Computed values

- B4NP3 (R3m): GGA-PBE (remark: without LO-TO splitting) top optical phonon 959 cm-1
- Cd2ZnSeTe2 (Imm2): DFT-LDA (remark: without LO-TO splitting) top optical phonon 190 cm-1
- YInN$_2$ (P3m1, No. 156): GGA-PBE (remark: without LO-TO splitting) top optical phonon 515 cm-1
- NiCuAl$_2$ (P4/mmm, No. 123), +1% biaxial strain in the (100) plane, other dimensions held: GGA-PBEsol (remark: without LO-TO splitting) top optical phonon 343 cm-1